First-principles data

r2SCAN+rVV10 predicts that KNaGa2Cl8 [R-3] has a distance between the nearest gallium and chlorine atoms of 2.18 Å, a distance between the nearest sodium and chlorine atoms of 2.79 Å and a distance between the nearest potassium and chlorine atoms of 3.49 Å.

r2SCAN+U+rVV10 predicts that BaCa₂MnCl₈ [P2/m] has a distance between the nearest manganese and chlorine atoms of 2.53 Å, a distance between the nearest calcium and chlorine atoms of 2.72 Å and a distance between the nearest barium and chlorine atoms of 3.00 Å.

r2SCAN gives KNaZnO₂ [C2/c] a distance between the nearest zinc and oxygen atoms of 1.97 Å, a distance between the nearest sodium and oxygen atoms of 2.25 Å and a distance between the nearest potassium and oxygen atoms of 2.76 Å.

r2SCAN+rVV10 gives Hg₅In₂Se₈ [I4̄m2] a distance between the nearest mercury and selenium atoms of 2.60 Å and a distance between the nearest indium and selenium atoms of 2.61 Å.

r2SCAN+rVV10 predicts that SrMg₅Br₁₂ [C2/m] has a distance between the nearest magnesium and bromine atoms of 2.67 Å and a distance between the nearest strontium and bromine atoms of 2.98 Å.

r2SCAN predicts that CaScIn [P6₃/mmc] has a distance between the nearest scandium and indium atoms of 2.99 Å and a Ca–Ca nearest-neighbor distance of 3.42 Å.

r2SCAN gives HfTa₃V₈ [P3m1] a V–V nearest-neighbor distance of 2.49 Å, a distance between the nearest tantalum and vanadium atoms of 2.87 Å and a distance between the nearest hafnium and vanadium atoms of 2.95 Å.

r2SCAN+rVV10 predicts that Cs₂SnAs₂Se₉ [P2₁] has a Se–Se nearest-neighbor distance of 2.33 Å, a distance between the nearest arsenic and selenium atoms of 2.34 Å, a distance between the nearest tin and selenium atoms of 2.68 Å and a distance between the nearest cesium and selenium atoms of 3.58 Å.